Computed values

HoBi2O4Br [P4/mmm], for T = 600 K by r²SCAN -> κ-weighted median phonon group velocity for transport along the most conductive direction 2.0 km s⁻¹, median lifetime of the phonons responsible for heat conduction along the easiest heat-flow direction 6.7 ps
Sr2YAlS5 [Cmc21], for T = 600 K by r²SCAN -> κ-weighted median phonon group velocity for transport along the most conductive direction 1.8 km s⁻¹, median lifetime of the phonons responsible for heat conduction along the easiest heat-flow direction 2.2 ps
SrAs2O6 [P-31m], at 600 K by r²SCAN -> median velocity of phonons carrying heat along the worst-conducting direction 2.1 km s⁻¹, median lifetime of phonons carrying heat along the worst-conducting direction 6.0 ps
Ba2InAlTe5 [Cmc21], at 300 K by r2SCAN+rVV10 -> median velocity of phonons carrying heat along the worst-conducting direction 0.98 km s⁻¹, median lifetime of phonons carrying heat along the worst-conducting direction 14 ps
LaMg2ZnP3 [P63/mmc], at 600 K by r²SCAN -> κ-weighted median phonon group velocity for transport along the most conductive direction 2.1 km s⁻¹, median lifetime of the phonons responsible for heat conduction along the easiest heat-flow direction 4.9 ps
SrPtIrO6 [P312], at 300 K by r²SCAN -> κ-weighted median phonon group velocity for transport along the most conductive direction 1.9 km s⁻¹, median lifetime of the phonons responsible for heat conduction along the easiest heat-flow direction 13 ps
Ba2ScGaS5 [Cmc21], for T = 600 K by r2SCAN+rVV10 -> κ-weighted median phonon group velocity for transport along the most conductive direction 1.6 km s⁻¹, median lifetime of the phonons responsible for heat conduction along the easiest heat-flow direction 4.2 ps
RbMnSb [P4/nmm], for T = 300 K by r2SCAN+rVV10 -> median velocity of phonons carrying heat along the worst-conducting direction 0.80 km s⁻¹, median lifetime of phonons carrying heat along the worst-conducting direction 18 ps
AgCrOF4 [P-1], for T = 300 K by r2SCAN+U -> κ-weighted median phonon group velocity for transport along the most conductive direction 2.5 km s⁻¹, median lifetime of the phonons responsible for heat conduction along the easiest heat-flow direction 2.2 ps
Y3NS3 [Pnma], at 300 K by r²SCAN -> median velocity of phonons carrying heat along the worst-conducting direction 2.2 km s⁻¹, median lifetime of phonons carrying heat along the worst-conducting direction 15 ps
K2Pd3S4 [Fddd], at 300 K by r²SCAN -> κ-weighted median phonon group velocity for transport along the most conductive direction 1.4 km s⁻¹, median lifetime of the phonons responsible for heat conduction along the easiest heat-flow direction 3.5 ps
BaAu2SnS4 [I222], for T = 600 K by r2SCAN+rVV10 -> median velocity of phonons carrying heat along the worst-conducting direction 0.96 km s⁻¹, median lifetime of phonons carrying heat along the worst-conducting direction 5.3 ps
KGeON [Pca21], for T = 300 K by r²SCAN -> κ-weighted median phonon group velocity for transport along the most conductive direction 2.8 km s⁻¹, median lifetime of the phonons responsible for heat conduction along the easiest heat-flow direction 8.2 ps
CrSiF6 [P-1], for T = 600 K by r2SCAN+U -> median velocity of phonons carrying heat along the worst-conducting direction 2.7 km s⁻¹, median lifetime of phonons carrying heat along the worst-conducting direction 1.3 ps
BaMgPF [P4/nmm], for T = 600 K by r²SCAN -> median velocity of phonons carrying heat along the worst-conducting direction 2.0 km s⁻¹, median lifetime of phonons carrying heat along the worst-conducting direction 35 ps
ZnWO4 [C2/c], at 300 K by r2SCAN+rVV10 -> median velocity of phonons carrying heat along the worst-conducting direction 1.1 km s⁻¹, median lifetime of phonons carrying heat along the worst-conducting direction 32 ps
V(CO3)2 [P21/c], for T = 600 K by r2SCAN+U -> κ-weighted median phonon group velocity for transport along the most conductive direction 2.9 km s⁻¹, median lifetime of the phonons responsible for heat conduction along the easiest heat-flow direction 1.2 ps
CuIrF6 [P-1], for T = 600 K by r²SCAN -> median velocity of phonons carrying heat along the worst-conducting direction 1.2 km s⁻¹, median lifetime of phonons carrying heat along the worst-conducting direction 2.9 ps
MoO3 [Pna21], at 300 K by r²SCAN -> κ-weighted median phonon group velocity for transport along the most conductive direction 2.8 km s⁻¹, median lifetime of the phonons responsible for heat conduction along the easiest heat-flow direction 2.3 ps
I-Cu2WS4, for T = 600 K by r2SCAN+rVV10 -> median velocity of phonons carrying heat along the worst-conducting direction 1.3 km s⁻¹, median lifetime of phonons carrying heat along the worst-conducting direction 23 ps
CaAsP [Pm], for T = 300 K by r²SCAN -> median velocity of phonons carrying heat along the worst-conducting direction 2.1 km s⁻¹, median lifetime of phonons carrying heat along the worst-conducting direction 15 ps
Sr3BCNCl2 [Pnma], at 600 K by r²SCAN -> κ-weighted median phonon group velocity for transport along the most conductive direction 1.7 km s⁻¹, median lifetime of the phonons responsible for heat conduction along the easiest heat-flow direction 1.5 ps
V3S4 [P63/m], for T = 600 K by r²SCAN -> κ-weighted median phonon group velocity for transport along the most conductive direction 2.6 km s⁻¹, median lifetime of the phonons responsible for heat conduction along the easiest heat-flow direction 5.7 ps
BaNi(PO4)2 [P-3], for T = 600 K by r2SCAN+U -> median velocity of phonons carrying heat along the worst-conducting direction 2.3 km s⁻¹, median lifetime of phonons carrying heat along the worst-conducting direction 4.6 ps
NaErS2 [R-3m], for T = 600 K by r²SCAN -> median velocity of phonons carrying heat along the worst-conducting direction 1.9 km s⁻¹, median lifetime of phonons carrying heat along the worst-conducting direction 12 ps
CuTiO3 [P-1], at 300 K by r²SCAN -> median velocity of phonons carrying heat along the worst-conducting direction 2.0 km s⁻¹, median lifetime of phonons carrying heat along the worst-conducting direction 9.1 ps
Sc4Te5S [C2/m], at 300 K by r2SCAN+rVV10 -> κ-weighted median phonon group velocity for transport along the most conductive direction 1.3 km s⁻¹, median lifetime of the phonons responsible for heat conduction along the easiest heat-flow direction 13 ps
Sr2MnGaTe5 [Cmc21], for T = 300 K by r2SCAN+rVV10 -> median velocity of phonons carrying heat along the worst-conducting direction 0.86 km s⁻¹, median lifetime of phonons carrying heat along the worst-conducting direction 13 ps
NaAlW2O8 [C2/c], for T = 300 K by r²SCAN -> median velocity of phonons carrying heat along the worst-conducting direction 1.3 km s⁻¹, median lifetime of phonons carrying heat along the worst-conducting direction 4.9 ps
PbFCl-type PrOCl [P4/nmm], at 600 K by r²SCAN -> median velocity of phonons carrying heat along the worst-conducting direction 1.7 km s⁻¹, median lifetime of phonons carrying heat along the worst-conducting direction 4.3 ps
AlGeTe3 [P-31m], for T = 600 K by r2SCAN+rVV10 -> κ-weighted median phonon group velocity for transport along the most conductive direction 1.8 km s⁻¹, median lifetime of the phonons responsible for heat conduction along the easiest heat-flow direction 8.6 ps
RbCo2Se3 [Cmcm], at 300 K by r²SCAN -> κ-weighted median phonon group velocity for transport along the most conductive direction 1.1 km s⁻¹, median lifetime of the phonons responsible for heat conduction along the easiest heat-flow direction 2.0 ps